First-principles data

Q: What does r2SCAN+rVV10 give for ZrO₂:La (Pca2₁, 6.25% cation-site substitution, 1.56% of O sites vacant for charge balance) ((001) film biaxially strained by +1%, one Zr₃₀La₂O₆₃ SQS, P reversal in 32 f.u., lowest path found, path unconstrained) (remark: not checked against measurements)?
A: The energy barrier for polarization reversal is 20.2 meV per formula unit.

Task: estimate the HSE06-D3//r2SCAN+rVV10 result for N₂H₄ on GaN(0001) terminated by a 3:1 mix of OH and H₂O on the top Ga atoms (coverage 0.95 per nm², reacted: N2H5 (with H from the surface, unbound)) (remark: not checked against measurements; the slab has an unscreened polarization field; the surface is metastable, as it has a lower form; other products may be lower).
Answer: ΔE_ads, reactive, from the gas phase (exothermic < 0) -1.02 eV

Q: What does RPBE ΔSCF on r2SCAN+rVV10 geometries give for a C atom (bonded to H and 2 C, and to 2 W of the surface) of intact adsorbed RuCp2 on clean W(110) surface (adsorbed at a surface density of 0.88 × 10¹⁴ per cm²) (remark: not checked against measurements; partly dissociated, with a bond stretched by over 18%)?
A: The C 1s core-level shift relative to C bonded to H, 2 C and Ru in gas-phase RuCp2 (adsorbate-free surface's work function added) is -0.88 eV.

Q: What does rev-vdW-DF2 give for SiH₂Cl₂* → SiH₂Cl* + Cl* on Si-terminated C54-TiSi₂(111) with 15.4 F/nm² preadsorbed (in-plane cell area 1.36 nm²) (remark: the layer has a lower arrangement that the search missed; the surface itself rearranges; counts from the reactant's rearranged layer; may include a further rebuilding of the surface)?
A: The transition-state Cl–Si bond length for the bond being broken is 2.61 Å, the rigid-slab imaginary frequency at the first-order saddle point, given as a positive number is 153 cm-1, the total net Bader charge of the adsorbed species in the TS geometry is -0.17 e and the zero-point energy contribution to the forward activation barrier is -0.02 eV.

Task: estimate the DFT-r2SCAN result for C on O's site with added H near the interface of amorphous HfO2 on amorphous InGa3Zn2O8 (1.9 Å into the amorphous InGa3Zn2O8 from interface 1) (remark: one site in one model; includes a wider rearrangement of the stack; a lower state of another sort isn't counted; its depth differs with its charge; not checked against measurements).
Answer: binding energy Eb referenced to an isolated H atom, positive for a bound state, with the defect charge unchanged at +3 2.79 eV

Q: What does DFT-HSE06 give for a near-interface carbon interstitial in Al₂O₃/4H-SiC(0001) (3.1 Å into the amorphous Al₂O₃ from interface 1, the Si face, (0001), of 4H-SiC against Al₂O₃, bonded to 1 Al + 2 O at charge +2, bonded to 4 Al at charge -4) (remark: one site in one model; includes a wider rearrangement of the stack; the defect moves or rebonds away from this site; not converged with the cell's size; its depth differs with its charge; this method missed its lab check; includes rebonding)?
A: The optical transition level for charge -3 → -4 above EV of 4H-SiC is 3.79 eV, the ionic relaxation energy in charge state -4 after a vertical transition from charge state -3 is 1.60 eV, the optical transition level for charge -4 → -3 above EV of 4H-SiC is 0.30 eV, the ionic relaxation energy in charge state -3 after a vertical transition from charge state -4 is 1.89 eV and the mass-weighted displacement ΔQ between charge states -3 and -4 is 6.5 amu^½ Å.

Task: estimate the harmonic transition-state theory on optB88-vdW//rev-vdW-DF2 result for the Al(CH₃)₃* → Al(CH₃)₂* + CH₃* step on a mixed Al/Co-terminated CoAl(110) slab carrying 6.6 co-adsorbed CO per nm² (in-plane cell area 0.91 nm²) (remark: the same calculation in rev-vdW-DF2 missed its lab check on clean surfaces' barriers; the layer rearranges into a higher form than its reference, and a lower one may exist; no saddle, as the path falls straight to the products; DFT didn't follow the whole path).
Answer: log10(k_rev/s⁻¹) at 300 °C, per site at unit coverages 2.6 and log10 of the reactive sticking probability at 300 °C, assuming no blocking by the layer -1.8

Q: What does RPBE at r2SCAN's lattice give for a gallium substitutional on hafnium neighboring a nitrogen substitutional on oxygen in HfZrO₄ (No. 7) (polar orthorhombic phase, Hf and Zr in alternate (001) planes, charge +3, at a 3-fold site of O, C1 symmetry, local vibrational mode: the highest of 2 found about its light atoms) (remark: its lab check passed, but had no case like this; further local modes may be missing)?
A: The harmonic wavenumber ν̃ is 1163 cm-1.

Q: What does DFT (LDA) give for ZrO₂ in the polar orthorhombic (Pca2₁) phase with anion-site N (3.12%) and compensating vacancies on 1.56% of the O sites ((111) film strained +2% biaxially, Zr₃₂O₆₁N₂ model cell, uniform switching in which each polar layer turns spacer and each spacer turns polar) (remark: the same calculation in r2SCAN+rVV10 missed its lab check; real films switch at far lower fields)?
A: The forward-switching intrinsic Ec, from the steepest gradient of the energy–polarization path is 8.4 MV/cm and the ideal coercive field from the steepest point of the switching energy profile, backward is 4.7 MV/cm.

Task: estimate the r2SCAN+rVV10//rev-vdW-DF2 result for the decomposition of SiHCl₃* to SiHCl₂* + Cl* over silicon-terminated tetragonal MoSi₂(112) with preadsorbed molybdenum (19.4 atoms/nm²) (in-plane cell area 1.24 nm²) (remark: the same calculation in rev-vdW-DF2 missed its lab check on clean surfaces' barriers; no saddle was found on the path; further bonds break past the saddle).
Answer: highest energy on the proposed pathway, relative to the vapor-phase reactant -1.06 eV

Q: What does HSE06 on r2SCAN geometries give for a Ga atom (bonded to 4 O; 3.82 Å from the defect) at an O vacancy holding one H (charge -1; as H on metal; the missing O was bonded to 1 In and 2 Ga; nearest metals Ga at 1.3 Å, Ga at 2.0 Å, In at 2.2 Å, Ga at 3.5 Å and Ga at 3.6 Å) in amorphous In-Ga-O with In:Ga = 1:5 (remark: such values missed their lab check; a learned potential made the glass; metals trap two of the electrons, and in HSE06 such forms are almost never as stable as charge +1)?
A: The quadrupole interaction constant C_Q of the ⁷¹Ga nucleus is 15.9 MHz.

Q: What does binary-encounter-Bethe (BEB) theory on G0W0 levels//ωB97X-D3(BJ) give for gaseous TiOCl2 (name: dichlorooxotitanium) (remark: not checked against measurements)?
A: The total ionisation cross section σ_ion for 100 eV electrons is 11.2 Å², the total ionisation cross section σ_ion for 200 eV electrons is 9.01 Å², the total ionisation cross section σ_ion for 500 eV electrons is 5.37 Å² and the total ionisation cross section σ_ion for 1000 eV electrons is 3.27 Å².

Q: What does HSE06 + one-dimensional multiphonon theory give for germanium on a lattice site neighboring magnesium on a lattice site in cubic diamond (C) (total magnetic moment 1 μB for q = +1 and 0 μB for q = 0) (remark: it has rearranged away from the named sites; from an extrapolated curve; other routes probably dominate; depends on where the coupling is taken; such values missed their lab check badly, and real capture can be far faster)?
A: The hole capture cross-section σp at 300 K via direct multiphonon emission, defect charge q = 0 before capture is 3.6e-16 cm², the hole capture cross-section σp at 150 K via direct multiphonon emission, defect charge q = 0 before capture is 3.7e-16 cm², the hole capture cross-section σp at 450 K via direct multiphonon emission, defect charge q = 0 before capture is 4.7e-16 cm², the Cp (300 K, direct multiphonon capture, defect charge q = 0 before capture) is 5.4e-09 cm³/s and the local Arrhenius activation energy of the cross-section for capturing a hole at charge 0, near 300 K is 0.01 eV.

Task: estimate the RPBE//r2SCAN+rVV10 result for the reaction H(g) → H(surface) on initially bare 4H-SiC(11-20) slab + 14.9 H nm⁻² (surface area of 1.07 nm² per cell) (remark: r2SCAN+rVV10 missed its lab check on metals).
Answer: mean energy change of the reaction on going from zero to this coverage -3.39 eV

Q: What does rev-vdW-DF2 give for H₂ adsorbed on the mixed aluminum/rhodium-terminated (110) face of RhAl already covered with 13.8 hydrogen atoms per square nanometer (in-plane cell area 1.01 nm²) (remark: this method missed its lab check on clean surfaces)?
A: The adsorption energy E_ads (negative = bound) is -0.06 eV.

Q: What does r2SCAN+rVV10 give for the reaction O-Ni(dmamp)* + H2O → O-Ni(OH)* + Hdmamp (co-reactant's ligand exchange; following O-H* + Ni(dmamp)2 → O-Ni(dmamp)* + Hdmamp; the grafted Ni is bonded to one O and one OH of the surface; dmamp = 1-dimethylamino-2-methyl-2-propoxo) on hydroxylated α-cristobalite SiO₂(101) with 4.9 single silanols per nm² (A = 1.63 nm² per surface cell) (remark: the reference surface isn't in its lowest form; the reference surface relaxed to a lower form)?
A: The ΔE_ZPE of the intrinsic activation barrier (adsorbed state → TS) is -0.12 eV.

Q: What does RPBE//r2SCAN+rVV10 give for the reaction O-H* + MoO2Cl2 → O-MoO2Cl* + HCl (first ligand exchange) on hydroxylated monoclinic HfO2(-111), with 2.3 terminal OH, 2.3 bridging OH and 2.3 H2O per nm² (1.31 nm² cell) (remark: not checked against measurements; includes a rearrangement of the surface; other bonds change too)?
A: The adsorption energy E_ads of the reactant (negative = exothermic) is -0.07 eV.

Task: estimate the DFT-r2SCAN result for cleavage through a sheet of Sc on Ti sites in the (100) plane of TiN (Fm-3m) (2.79 Sc per nm² or 1 per 4 primitive cells of the plane, neutral cell, cut between atomic planes 2.12 Å apart, with Ti and N outermost on both sides, with Sc in the crystal before cleaving).
Answer: q_Bader(Sc) 1.77 e, minimum Sc-N distance 2.149 Å and expansion perpendicular to the sheet 0.08 Å

Task: estimate the r2SCAN with semicore states result for an O atom (bonded to 1 Ga and 3 Zn at 1.86 to 2.25 Å) in amorphous Ga-Zn-O with Ga:Zn = 1:1 (pristine, quenched model 7) (remark: such values missed their lab check; a learned potential made the glass).
Answer: ¹⁷O quadrupolar coupling constant C_Q 2.30 MHz

Task: estimate the DFT-r2SCAN result for tin-doped Hf₀.₅Zr₀.₅O₂ in the polar Pca2_1 phase, Sn on 6.25% of cation sites (film orientation (111), biaxial strain +2%, alloy model: one Hf₁₅Zr₁₅Sn₂O₆₄ SQS, domain state: single, tensor axes: 1 = long axis, 3 = P direction from the fluorite reference) (remark: not checked against measurements).
Answer: stiffness matrix element C11 198 GPa, stiffness matrix element C22 361 GPa, stiffness matrix element C33 358 GPa, stiffness matrix element C23 103 GPa, stiffness matrix element C13 32 GPa and stiffness matrix element C12 65 GPa

Q: What does r2SCAN-D4/SMD//B3LYP-D4 give for the aqueous cleavage of the Si-N bond of the silicon oxynitride cluster model Si(OSiH₃)₂(NH₂)-NHSiH₃ by F⁻ with NH₄⁺ (explicit solvation by 3 extra waters, 1 molar etchant in preassociated form, associative channel) (remark: this method missed its lab check)?
A: The Gibbs free energy change from the separated reactants to the product complex at 25 °C is -31.5 kJ mol⁻¹.

Q: What does r2SCAN+rVV10 give for a top Ga atom (originally bonded to 5 F) carrying 2 OiPr (the surface has 2 F fewer) on 5-fold site on the GaF₃(01-12) surface (surface area of 2.01 nm² per cell) (remark: a state may be metastable)?
A: The Bader atomic charge of Ga is 2.15 e, the total Bader charge of the ligands is -1.10 e, the outward relaxation of the Ga atom is 0.28 Å, the minimum bond length of the Ga atom to the surface is 1.93 Å and the number of surface atoms still bonded to the Ga atom is 4.

Q: What does PBEsol on r2SCAN geometries give for Ni_i in amorphous La₂Hf₂O₇ (charge state +2, EF at midgap, averaged over the lowest-energy site of each cell) (remark: not checked against measurements; a learned potential made the glass)?
A: The solution energy with bulk nickel as the reference state is 2.00 eV and the dissolution energy with respect to a free Ni atom is -3.46 eV.

Q: What does PBEsol on HSE06 geometries give for an O vacancy with added N (charge -1; 0.1 Å into the amorphous In3GaZn2O8 from the interface; nearest its centre are N at 0.0 Å, Al at 1.8 Å and Ga at 1.9 Å) in a stack of a-Al₂O₃ on a-In₃GaZn₂O₈ (remark: atoms' shifts narrowly missed their lab check; one small model of the interface)?
A: The defect-induced O 1s core-level binding energy shift (initial-state approximation, mean of 2 atoms at 3.3 Å from the defect centre) is -0.15 eV, the defect-induced initial-state ΔEB(O 1s) for one atom at a distance of 3.7 Å from the defect center is -0.19 eV and the defect-induced initial-state ΔEB(O 1s) for one atom at a distance of 4.0 Å from the defect center is 0.02 eV.

Task: estimate the RPBE on rescaled r2SCAN geometries result for the bound S–vacancy pair, with the vacancy on the Ta site, in TaN (No. 189) (most stable of the nonequivalent Ta vacancy sites, S with 1 Ta and 3 N neighbors, including vacancy formation, S uptake from H₂S with H₂ evolution, Ta chemical potential set by pure Ta) (remark: not checked against measurements).
Answer: solution energy without ZPE correction 5.35 eV and ZPE-corrected solution energy (ZPE from r2SCAN) 5.27 eV

Q: What does DFT-r2SCAN give for Fe_Ga at the Ga core of the Lomer edge dislocation in GaAs (No. 216) (Burgers vector 1/2⟨110⟩, line along ⟨110⟩, glide plane (001), core structure: 5/7 ring, one defect per 16.0 Å of line) (remark: this method missed its lab check in Si; may be much too strong, as the cell's other dislocations add to the shear; includes the potential of a charged line, which depends on the cell; the crystal between the cell's cores is strongly sheared)?
A: The Eb to the dislocation (Eb > 0 attractive), EF − E_VBM = 0.24 eV is 0.24 eV and the Eb to the dislocation (Eb > 0 attractive), EF − E_VBM = 0.37 eV is 0.19 eV.

Task: estimate the DD-PBE0 on HSE06 geometries result for an aluminum substitutional on zirconium neighboring a hydrogen interstitial defect in monoclinic ZrO₂ (No. 14) (charge +1, spin 1/2, about C1 symmetry, nucleus: Zr with 7 O at 2.02 to 2.33 Å, 2.14 Å from the atom with the most spin) (remark: a lower, rearranged state exists; the isotropic part lacks core polarization).
Answer: axial hyperfine parameter b of ⁹¹Zr (defined by A∥ = a + 2b) -0.48 MHz

Task: estimate the DFT-r2SCAN result for InAs:N (F-43m, [N] = 1.1×10²¹ cm⁻³, 6.25% of the As sublattice) (ordered doping with neutral centers, lattice parameters constrained to undoped r2SCAN+rVV10 values, excluding spin-orbit coupling) (remark: not checked against measurements; the doped cell's gap is inverted; the doped cell is a semimetal).
Answer: scattering potential of the dopant for conduction electrons (product of cell volume and r.m.s. matrix element, wave vector change 1.03 Å⁻¹, 1.19 eV from the band edge) 120 eV Å³

Task: estimate the r2SCAN on HSE06 geometries result for a technetium substitutional on aluminum in α-Al₂O₃ (No. 167) (charge +1, spin 3/2, about C3 symmetry, nucleus: O with 3 Al at 1.88 to 2.05 Å and 1 Tc at 2.00 Å, 2.0 Å from the atom with the most spin, mean of 3 alike) (remark: in a test radical the isotropic part was over 25% off the all-electron value).
Answer: ¹⁷O Fermi contact term -3.28 MHz and A_dip(¹⁷O) (A∥ = A_iso + 2A_dip) 1.95 MHz

Task: estimate the DFT-r2SCAN result for the Cl_O defect in amorphous Ga₂O₃ (O site, d(Ga–O) = 1.86, 1.86, 1.91 Å in the defect-free cell) (remark: a learned potential made the glass; not checked against measurements; one site in one model).
Answer: Fermi level, counted upwards from the conduction band minimum, at which the ion takes two electrons and parts into a neutral O vacancy and a distant ion (charge +1) -0.19 eV

Task: estimate the DFT-PBEsol result for ferroelectric orthorhombic (Pca2_1) Hf₀.₅Zr₀.₅O₂ with 3.12% uncompensated oxygen vacancies (per O site) (ε = 0% (biaxial), (111) film, Hf₁₆Zr₁₆O₆₂ SQS supercell, uniform P reversal along the tetragonal-mediated path) (remark: the same calculation in r2SCAN+rVV10 missed its lab check; real films switch at far lower fields).
Answer: forward-switching intrinsic Ec, from the steepest gradient of the energy–polarization path 15.2 MV/cm and ideal coercive field from the steepest point of the switching energy profile, backward 15.1 MV/cm

Task: estimate the r2SCAN on HSE06 geometries result for a rhenium substitutional on magnesium in MgO (charge +1, spin 1, about D4h symmetry, nucleus: O with 5 Mg at 2.10 to 2.13 Å and 1 Re at 2.13 Å, 2.13 Å from the atom with the most spin, mean of 4 alike).
Answer: ¹⁷O CQ -3.20 MHz and net spin within the atom's Voronoi cell 0.047 electrons